| crystal | space group | system | theory | remark | specific surface energy [J m⁻²] | expt. |
|---|---|---|---|---|---|---|
| TiMoSi₂ | Imm2 | (100) surface, 7.7 Å film | DFT (PBEsol) | - | 2.27 | - |
| Ru₃Co₄ | C2/m | (100) surface, 8.2 Å film | DFT (r2SCAN) | doubtful: it includes the strain energy of another functional's geometry | 2.89 | - |
| rock-salt TaC | Fm-3m | (110) surface, 6.3 Å film | optB88-vdW | doubtful: it includes the strain energy of another functional's geometry | 3.50 | TaC (phase not stated): mean surface energy = 1.29 J/m² (1373 K) |
| NbTa | Cmmm | (100) surface, 8.2 Å film | DFT (PBE) | doubtful: it includes the strain energy of another functional's geometry | 2.40 | - |
| CaAl2PbSi | P3m1 | (11-20) surface, 6.5 Å film | PET-OMAD-S (machine-learned potential) | - | 0.68 | - |
| PtPdSi2 | Pmn21 | (100) surface, 5.3 Å film | PET-OMAD-S (machine-learned potential) | - | 1.60 | - |
| AgSbSeTe | P3m1 | (11-20) surface, 4.2 Å film | MACE-MPA-0 (machine-learned potential) | - | 0.09 | - |
| ferroelectric LN | R3c | (11-20) surface, 5.1 Å film | DFT (PBE) | doubtful: it includes the strain energy of another functional's geometry | 0.70 | - |
| rammelsbergite (NiAs2) | Pnnm | (100) surface, 4.7 Å film | DFT (PBEsol) | - | 1.58 | - |
| Sc₃Y₂N₅ | I4/mmm | (110) surface, 7.1 Å film | r2SCAN+D3(BJ)-ATM | doubtful: it includes the strain energy of another functional's geometry | 1.31 | - |
| LaRhGe₃ | I4mm | (100) surface, 6.6 Å film | PET-OMat-S (machine-learned potential) | - | 0.90 | - |
| MgHg2Te3 | I-4m2 | (100) surface, 9.2 Å film | MACE-MPA-0 (machine-learned potential) | - | 0.15 | - |
| L12 TaCo3 | Pm-3m | (111) surface, 4.2 Å film | EAM (force field) | - | 2.02 | - |
| NiCu | C2/m | (100) surface, 6.2 Å film | EAM (force field) | - | 1.87 | - |
| In₃Al₂PAs₄ | R3m | (11-20) surface, 6.3 Å film | DFT (PBEsol) | doubtful: it includes the strain energy of another functional's geometry | 0.68 | - |
| La2O2Te | I4/mmm | (101) surface, 3.9 Å film | SevenNet-l3i5 (machine-learned potential) | - | 0.57 | - |